Computed values

1. otherwise clean Si(001)-2×1, with its top three layers of Ge, reaction Cl* + H* → HCl(g) (recombinative desorption) at the two atoms of one dimer (Ge-Cl and Ge-H), 2.36 nm² cell: transition-state theory on RPBE//r2SCAN+rVV10 (remark: r2SCAN+rVV10 missed its lab check on barriers) log10 of the rate constant of crossing the barrier in s⁻¹ (400 °C) 2.8, log10 of the rate constant of crossing the barrier in s⁻¹ (600 °C) 5.2, log10 of the rate constant of crossing the barrier in s⁻¹ (800 °C) 6.7, log10 of the rate constant of crossing the barrier in s⁻¹ (1000 °C) 7.8
2. indium gallium zinc oxide (R3m, No. 160), Mn incorporated on the Zn sublattice (MnZn), ordered model, charge +1, 4 unpaired electrons, no free-carrier scattering, 1e20 defects/cm³, 300 K, relaxation-time approximation: HSE06 (partly with r2SCAN force constants) + T-matrix and Boltzmann transport (remark: the same calculation in r2SCAN missed its lab check on dopants that give free carriers; the defect's scattering is probably a little low; leaves out scattering by the defect's spin or reorientation; the real, disordered material conducts heat much less well) phonon frequency (below which 50% of the heat is carried) 1.7 THz, phonon mean free path (below which 50% of the heat is carried) 180 nm
3. PZT 50/50 (R3m, No. 160), Au incorporated on the Ti sublattice (AuTi): HSE (remark: spin-orbit coupling matters here, and is left out; less sure for a partly filled d or f shell; the host's gap is unsure) transition level above valence band (+1/-1) 1.30 eV, transition level below conduction band (+1/-1) 2.62 eV, transition level above valence band (-1/-3) 1.46 eV, transition level below conduction band (-1/-3) 2.46 eV
4. amorphous In-Ga-Zn-O (In:Ga:Zn = 3:1:1), O atom (bonded to 1 In, 1 Ga and 1 Zn; 2.67 Å from the defect) at an O vacancy (charge +2; the missing O was bonded to 2 In and 2 Zn; nearest metals In at 2.0 Å, In at 2.2 Å, Zn at 2.6 Å, Zn at 2.9 Å and Zn at 3.1 Å): r²SCAN (remark: not checked against measurements; a learned potential made the glass; includes a lasting rearrangement of the glass; without the cell's charged background, about 0.2 eV higher per unit of positive charge; with the core hole its sign may differ) initial-state O 1s binding-energy shift (relative to its element's mean in the defect-free film) 0.40 eV, initial-state O 1s binding-energy shift (relative to the same atom without the defect) 0.38 eV
5. amorphous In-Ga-Zn-O (In:Ga:Zn = 1:3:6), O atom (bonded to 4 Zn; 3.53 Å from the defect) at interstitial H (charge -1; as a hydroxyl; nearest metals Zn at 2.5 Å, Zn at 2.6 Å, In at 2.7 Å, In at 2.8 Å and In at 3.1 Å): LAK on r2SCAN geometries (remark: such values missed their lab check; a learned potential made the glass; metals trap two of the electrons, and in HSE06 such forms are almost never as stable as charge +1) quadrupole coupling C_Q of ¹⁷O -3.15 MHz
6. Al(N(CH3)2)3 adsorbed on Al-terminated RuAl(100) precovered with 5.0 Cl per nm², 1.61 nm² cell: rev-vdW-DF2 shortest bond from adsorbate N to surface Al 2.04 Å, longest Al-N bond length within the adsorbate 1.96 Å, longest C-N bond length within the adsorbate 1.50 Å
7. amorphous In-Ga oxide (In:Ga = 1:1), O atom (bonded to 1 In and 2 Ga; 2.96 Å from the defect) at an O vacancy with one H 2.5 Å away (charge -1; as H on metal; the missing O was bonded to 3 In; the metals nearest to the vacant site are In at 1.6 Å, In at 1.9 Å, In at 2.2 Å, Ga at 3.2 Å and In at 3.5 Å): r²SCAN (remark: such values missed their lab check; a learned potential made the glass; metals trap two of the electrons, and in HSE06 such forms are almost never as stable as charge +1) quadrupole coupling C_Q of ¹⁷O 4.95 MHz, field-gradient asymmetry η 0.24
8. gaseous OsO2F2, name: difluorodioxoosmium: binary-encounter-Bethe (BEB) theory on G0W0 levels//ωB97X-D3(BJ) (remark: not checked against measurements) total electron-impact ionization cross section at 100 eV 9.74 Å², total electron-impact ionization cross section at 200 eV 8.72 Å², total electron-impact ionization cross section at 500 eV 5.66 Å², total electron-impact ionization cross section at 1000 eV 3.57 Å²